Simulation summary

crystal & functional & remark & E(dimer) − 2E(monomer), per dimer [eV] \\
\hline
gaseous AlF2Br & ωB97M-V//r2SCAN+rVV10 & only r2SCAN+rVV10 has a lab check's verdict & -2.05 \\
gaseous InH3 & ωB97M-V//r2SCAN+rVV10 & only r2SCAN+rVV10 has a lab check's verdict & -1.03 \\